Calculated properties

compound, symmetry, case, method, remark, result
"Ti(OiPr)4 adsorbed on Ge(100)-(2×1), with one OH and one H on each dimer, and every OH on the same side of the row", -, "adsorbed as the whole molecule, 0.39 per square nanometre", HSE06-D3//r2SCAN+rVV10, "not checked against measurements; at best metastable, as a reacted form is lower in r2SCAN+rVV10", adsorption energy (negative if bound) -1.17 eV
β-Si3N4(0001) with 6.0 F and 6.0 NH per nm², -, "etch step (*N)2(*NH)SiF + COF2(g) → (*N)2SiF2 + *NH(COF) (COF2 breaking the Si-N back bond (to *NH)), 1.50 nm² cell", transition-state theory on r2SCAN+rVV10, this method missed its lab check on barriers, "log10 of the rate of crossing the barrier in s⁻¹ (from the gas at 1 Torr, per free site, 25 °C) -37.2; log10 of the rate of crossing the barrier in s⁻¹ (from the gas at 1 Torr, per free site, 250 °C) -21.3; log10 of the rate of crossing the barrier in s⁻¹ (from the gas at 1 Torr, per free site, 600 °C) -12.7; log10 of the rate constant of crossing the barrier in s⁻¹ (from the adsorbed state, 25 °C) -32.2; log10 of the rate constant of crossing the barrier in s⁻¹ (from the adsorbed state, 250 °C) -14.0; log10 of the rate constant of crossing the barrier in s⁻¹ (from the adsorbed state, 600 °C) -4.4"
rutile-phase TiO2 doped substitutionally with 1 Lu in place of Ti and interstitially with 1 H per 16 formula units, -, "lowest-energy config. found, stress σ = 0, s.g. P1", HSE06 on r2SCAN+rVV10 geometries, not checked against measurements; the rutile cell can't hold a distortion that may lower it; 4f levels left out, calculated band gap 3.49 eV
non-crystalline In–Ga–Zn oxide with [In]:[Ga]:[Zn] = 1:3:2, -, "O atom (bonded to 2 Ga and 1 Zn; 3.53 Å from the defect) at an O vacancy (charge 0; the missing O was bonded to 1 In, 2 Ga and 1 Zn; nearest metals In at 1.6 Å, Ga at 2.0 Å, Zn at 2.1 Å, Ga at 2.2 Å and Zn at 3.6 Å)", DFT (r2SCAN), not checked against measurements; a learned potential made the glass; with the core hole its sign may differ, initial-state O 1s binding-energy shift (relative to its element's mean in the defect-free film) 0.07 eV; initial-state O 1s binding-energy shift (relative to the same atom without the defect) 0.02 eV
cleavage of the SiH(OH)-Si backbond by NH2O⁻ in water on an edge of the H-capped Si10 cage model of Si(100), -, "microsolvated by 3 extra waters, 1 mol/L etchant, associative route", LC-ωPBE-D3(BJ)/SMD//B3LYP-D4, this method missed its lab check, Gibbs energy of the product complex relative to the separated reactants (25 °C) -69.7 kJ/mol
"SiO2(101) (α-cristobalite, 4.9 single silanols/nm²)", -, "reaction O-H* + AlH3(NEtMe2) → O-AlH2(NEtMe2)* + H2 (first ligand exchange), lateral cell size 1.63 nm²", transition-state theory on rev-vdW-DF2//r2SCAN+rVV10, r2SCAN+rVV10 missed its lab check on barriers, "log10 of the rate constant of crossing the barrier in s⁻¹ (from the adsorbed state, 100 °C) 5.9; log10 of the rate constant of crossing the barrier in s⁻¹ (from the adsorbed state, 200 °C) 7.2; log10 of the rate constant of crossing the barrier in s⁻¹ (from the adsorbed state, 300 °C) 8.0; log10 of the rate constant of crossing the barrier in s⁻¹ (from the adsorbed state, 400 °C) 8.6"
hexagonal gallium(III) nitride, -, "Ca-for-Ga substitution (Ca_Ga), charge +1, spin 1, about Cs symmetry, nucleus: Ga with 4 N at 1.91 to 1.98 Å, 1.98 Å from the atom with the most spin, mean of 2 alike", r2SCAN on HSE06 geometries, -, quadrupole coupling eQVzz/h of ⁶⁹Ga 19.3 MHz; net spin on the atom (in its Voronoi cell) -0.006 electrons
amorphous In-Zn oxide (In:Zn = 1:2), -, "Zn atom (neighbours O at 1.95, 1.98 and 1.99 Å; H at 1.67 Å; nearest metal Zn at 3.00 Å; 1.67 Å from the defect) at an O vacancy holding one H (charge +1; as H on metal; the missing O was bonded to 1 In and 3 Zn; nearest metals Zn at 1.9 Å, Zn at 2.0 Å, In at 2.3 Å, Zn at 2.6 Å and Zn at 3.4 Å)", DFT (r2SCAN), "not checked against measurements; a learned potential made the glass; without the cell's charged background, about 0.2 eV higher per unit of positive charge; with the core hole its sign may differ", initial-state Zn 1s binding-energy shift (relative to its element's mean in the defect-free film) 0.58 eV; initial-state Zn 1s binding-energy shift (relative to the same atom without the defect) 0.72 eV
the first intermediate in the aqueous cleavage of the Si-N bond of Si(OH)2F-NHSiH3 (a cluster model of silicon nitride) by OH⁻ with N(CH3)4⁺, -, "3 further explicit waters, etchant at 1 mol/L, its parts already together, associative path; at this point: adduct", ωB97M-V/SMD//B3LYP-D4, -, Si-N Wiberg bond order (bond to the leaving group) 0.73; intrinsic atomic orbital charge on the central Si 1.85 e; intrinsic atomic orbital charge on the leaving N -1.18 e
"O vacancy near the interface between amorphous Al2O3 and monolayer WSe2, Al2O3 on top", -, "distance to interface 2 = 3.8 Å, in a-Al2O3, Al coordination number 3", HISS, one site in one model; shallow levels aren't counted; a lower structure may be missing, stable charge across the gap of monolayer WSe2 2 e
H interstitial in amorphous In-Sn-O (In:Sn = 5:1), -, "structure 2, 155 atoms per cell", DD-PBE0 + transition-state theory with r2SCAN prefactors, "a learned potential made the glass; the activation energy is too high, to judge by measurements on In-Ga-Zn oxides", "log10 of the defect's diffusivity in cm²/s (charge +1, at 100 °C) -20.7; log10 of the defect's diffusivity in cm²/s (charge +1, at 200 °C) -16.7; log10 of the defect's diffusivity in cm²/s (charge +1, at 300 °C) -14.2; log10 of the defect's diffusivity in cm²/s (charge +1, at 400 °C) -12.4"
amorphous gallium-zinc oxide (5:1 Ga:Zn), -, "O atom (bonded to 2 Ga and 1 Zn at 1.80 to 1.99 Å), undefected host, quenched structure no. 3", DFT (r2SCAN), such values missed their lab check; a learned potential made the glass, quadrupole coupling C_Q of ¹⁷O 4.97 MHz; field-gradient asymmetry η 0.61
hydrolytic cleavage of the tin–oxygen bond of the SnO2 model compound Sn(OH)F2-OSn(OH)3 by H2O in an aqueous medium, -, "pure-water hydrolysis, 3 explicit water molecules added", ωB97M-V/SMD//B3LYP-D4, "this method missed its lab check; the metal has fewer neighbors than in many solids, so may react far more easily than its film; the metal may hold too few waters; ωB97M-V's barriers on metals are below measured ones; forms with a further bridge, which can be much lower, were left out", "Gibbs energy barrier at 25 °C (largest rise from the reactants or any minimum reached first) 51.3 kJ/mol; log10 of the Eyring rate per bond in s⁻¹ (25 °C, in pure water) 3.8"
ScAl, #221, "Sb-for-Sc substitution (Sb_Sc), Δμi ≤ 0 and vacancy E_f ≥ 0 as the only bounds on the rich limits, no limits from other compounds", DFT (r2SCAN), not checked against measurements; may not be converged with the cell's size, "solution energy (Sc-rich, Sb from bulk Sb) 2.03 eV; solution energy (Al-rich, Sb from bulk Sb) 1.05 eV"
one-OH-one-H-per-dimer Si(100)-(2×1) with all OH on the same side of the row, -, "etch step (*Si)2(*SiH)Si(OH) + HBr(g) → (*Si)2(*SiH)SiBr + H2O(g) (HBr replacing OH), A = 1.18 nm² per surface cell", ωB97M-V//r2SCAN+rVV10 with a CCSD(T) cluster correction, "r2SCAN+rVV10 missed its lab check on barriers; a higher saddle may lie on the way; the saddle covers only a later part of the step; the surface is metastable, as it has a lower form", activation barrier (from the adsorbed state) 0.49 eV
beta-Ga2O3, C2/m, "Ca on Ga's site, on the Ga site with 6 O neighbours at a mean 2.00 Å, net spin 2 μB at charge +1 and 1 μB at charge 0, in a metastable form at charge 0", HSE06 + one-dimensional multiphonon theory, "the carrier changes its orbital on the way; the host also self-traps holes; from an extrapolated curve; such values missed their lab check badly, and real capture can be far faster", direct multiphonon capture cross-section at 300 K (hole capture at charge 0) 1.7e-15 cm²; direct multiphonon capture cross-section at 150 K (hole capture at charge 0) 1.4e-15 cm²; direct multiphonon capture cross-section at 450 K (hole capture at charge 0) 2e-15 cm²; direct multiphonon capture coefficient at 300 K (hole capture at charge 0) 1e-08 cm³/s; activation energy of the capture cross-section near 300 K (hole capture at charge 0) 0.01 eV